Calculated properties

With DFT-r2SCAN, we obtain for a Ga atom (bonded to 4 O; 2.94 Å from the defect) at interstitial H (charge -1; as H on metal; nearest metals In at 1.8 Å, Zn at 2.7 Å, Zn at 2.7 Å, Ga at 2.9 Å and Ga at 3.3 Å) in low-density a-InGaZnO4 (ρ = 5.24 g/cm³) (remark: not checked against measurements; a learned potential made the glass; usually not the lowest form at this charge; without the cell's charged background, about 0.2 eV higher per unit of positive charge; with the core hole its sign may differ) an initial-state contribution to the Ga 1s binding energy shift from the average over Ga atoms in the defect-free film of 0.26 eV and a Ga 1s binding energy shift in the initial-state approximation, relative to the same atom without the defect of 0.00 eV.